Simulation summary

* bare (0001)-oriented cobalt surface, surface Co atom (bonded to 9 Co, and to Cl and Ta of the adsorbate; 0.1 Å above the adsorbate-free surface's top heavy atom; one of 2 alike) beside intact adsorbed TaCl5, coverage 1.19 per nm²: r2SCAN ΔSCF on r2SCAN+rVV10 geometries (remark: its lab check passed, but had no case like this; its calibration, in a metal, may not carry over; about the mean of a spin-split line) core-level Co 2p3/2 binding energy (from the Fermi level, calibrated to one measured line) 778.32 eV